DFT results

Pb4Ge3Sn (Cmm2), +1% biaxial strain in the (100) plane
functional: r2SCAN meta-GGA
average DOS within approximately ±0.2 eV of the Fermi level: 0.261 states/eV per atom
mean in-plane stress (negative in compression): 0.570 GPa

NbMoCSi (No. 160), at 3 GPa
functional: GGA-PBEsol
average DOS within approximately ±0.2 eV of the Fermi level: 0.849 states/eV per atom
average Fermi velocity: 3.661 10⁵ m/s

LiCu$_2$Au (No. 119), +2.4% biaxial strain in the (110) plane, other dimensions held
functional: r2SCAN meta-GGA
average DOS within approximately ±0.2 eV of the Fermi level: 0.258 states/eV per atom
average Fermi velocity: 10.12 10⁵ m/s
E(ε) − E(0): 11.28 meV per atom
mean in-plane stress (negative in compression): 5.340 GPa

Co$_7$Cr (No. 123), +3% biaxial strain in the (001) plane
functional: vdW-DF-cx
remark: doubtful
average DOS within approximately ±0.2 eV of the Fermi level: 1.229 states/eV per atom
spin polarisation of the electronic states near the Fermi level: -55.35 %
max. atomic spin moment m$_s$: 1.670 Bohr magnetons

B19 VPt (Pmma)
functional: mBEEF
average DOS within approximately ±0.2 eV of the Fermi level: 0.956 states/eV per atom
average Fermi velocity: 3.266 10⁵ m/s

Ba2IrZnO6 (Fm-3m)
functional: DFT-LDA
average DOS within approximately ±0.2 eV of the Fermi level: 0.600 states/eV per atom
spin polarisation of the electronic states near the Fermi level: 15.59 %
max. atomic spin moment m$_s$: 0.946 Bohr magnetons

Li$_2$Pt$_3$Ti (No. 65)
functional: HISS+SOC
average DOS within approximately ±0.2 eV of the Fermi level: 0.224 states/eV per atom

Zr$_3$HfSb$_2$P$_2$ (No. 156), -1.5% biaxial strain in the (10-10) plane, other dimensions held
functional: HSE06 hybrid DFT
average DOS within approximately ±0.2 eV of the Fermi level: 0.182 states/eV per atom
E(ε) − E(0): 9.038 meV per atom
mean in-plane stress (negative in compression): -4.816 GPa